We ran a mean-field microkinetic model on RPBE//rev-vdW-DF2 (worse than guessing on published processes) on thermal ALD of Ru on Ru(0001) from Ru(PhEt)(chd), then O3, then H2 (doses: 10 Pa for 2 s then 100 Pa for 10 s then 100 Pa for 10 s, with 5 s purges, PhEt: ethylbenzene, chd: 1,3-cyclohexadiene) (remark: this model missed its lab check; the model has no sink for the precursor's carbon, so any that stays limits growth; etching; that may be false, as this functional puts deposition too far uphill; etching may be this functional's error) and found that its net Ru growth per cycle at 400 °C is -1.1 atoms/nm².